Computed values

DFT-r2SCAN predicts that AgF<sub>4</sub>Sm (space group P-6) (remark: 4f levels left out) has a calculated VBM–CBM gap of 3.22 eV. HSE06 with spin-orbit coupling gives zincblende gallium bismuthide a calculated VBM–CBM gap of 0.00 eV.